Computed values

With HSE06 ΔSCF on r2SCAN+rVV10 geometries, we obtain for a surface Hf atom (bonded to 6 O, and to Cl of the adsorbate; 1.6 Å below the adsorbate-free surface's top heavy atom) beside the adsorbed product of the step O-H* + HfCp2Cl2 → O-Hf(C5H5)2Cl* + HCl on hydroxylated m-HfO2(-111) slab with 2.3 singly coordinated and 2.3 bridge-bonded OH groups per nm² of surface (coverage 0.76 per nm²) (remark: its lab check passed, but had no case like this; its calibration, in a metal, may not carry over; the product may have lower forms; less sure for a transition metal in a compound) a Hf 4f7/2 core ionization energy (relative to the vacuum level of the surface with no adsorbate, calibrated using one experimental peak) of 21.59 eV.